Within DD-RSH-CAM, chalcopyrite silver gallium selenide (I4̄2d) is found to have a calculated largest energy gap near the Fermi level of 1.761 eV and a calculated HOMO-LUMO gap of 1.761 eV. When it is measured, the band gap is 1.8 eV (chalcopyrite, 298 K, direct).

Within v2-sregTM, Ge1 Pd5 Pt1 Si2 (Amm2) is found to have a N(E) within ~0.2 eV of EF of 0.209 states/eV per atom.

Within HISS, an ultrathin sheet of S4 Sn1 V1 (P2/c) (1 layer) is found to have a calculated band gap Eg of 1.26 eV.

Within r2SCAN+rVV10, a sheet of SnPS3 (R-3) (3 layers) is found to have an ionization energy of 5.85 eV.

Within r2SCAN+D3(BJ), Sr2AgGe2 (C2/m) is found to have a formation energy per atom of -0.60 eV/atom.

Ra1 S4 Sr3 (Cmmm) was studied in r2SCAN meta-GGA, where its unit-cell edge length a equals 8.781 Å, its b equals 12.40 Å and its cell length c equals 4.374 Å.

Within HSE03, Mo5 W4 (I4/mmm) is found to have a N(E) within ~0.4 eV of EF of 0.475 states/eV per atom.

Ba1 Cu3 O4 (Cmmm) was studied in vdW-DF-cx, where its calculated HOMO-LUMO gap equals 0.000 eV.